According to r2SCAN+rVV10, a shorted capacitor of wurtzite Al0.67Sc0.33N (0001) between Pt(111) electrodes (8 cation planes thick, ordered alloy with zigzag chains of the rarer cation, fcc Pt strained to fit the film, abrupt single-domain model, polarized from bottom to top, with one added H atom in the layer of cation plane 7 from the bottom, one per 55 Å², neutral cell, planes counted from the interface that the polarization points away from) (remark: not checked against measurements) has a DOS at the Fermi level in cation layer 7 of 0.0061 per eV per cation and a DOS at the Fermi level in cation layer 8 of 0.018 per eV per cation.
At the r2SCAN+rVV10 level, a shorted capacitor of polar (Pca21) Hf0.5Zr0.5O2 (001) on Ti-ended TiN(111) and under Au(111) (8 cation planes thick, ordered alloy, rock-salt TiN and fcc Au strained to fit the film, abrupt single-domain model, polarization counted from cubic fluorite, polarized away from the top interface, planes counted from the interface that the polarization points away from) (remark: not checked against measurements; the film became distorted at an interface) shows a DOS at the Fermi level in cation layer 7 of 0.034 per eV per cation and a DOS at the Fermi level in cation layer 8 of 0.30 per eV per cation.
According to r2SCAN+rVV10, a shorted capacitor of tetragonal (P4mm) BaTiO3 (001) on SrO-ended SrRuO3(001) and under Pt(001) (17 cation planes thick, ending in TiO2, cubic perovskite SrRuO3 and fcc Pt strained to fit the film, abrupt single-domain model, polarized away from the top interface, reached by spontaneous reversal from the opposite polarity, planes counted from the interface that the polarization points away from) (remark: not checked against measurements) has a DOS at the Fermi level in cation layer 7 of 2.9e-05 per eV per cation, a DOS at the Fermi level in cation layer 8 of 3.5e-07 per eV per cation, a DOS at the Fermi level in cation layer 9 of 5.1e-06 per eV per cation, a DOS at the Fermi level in cation layer 10 of 1.9e-07 per eV per cation, a DOS at the Fermi level in cation layer 11 of 3.1e-05 per eV per cation and a DOS at the Fermi level in cation layer 12 of 2e-06 per eV per cation.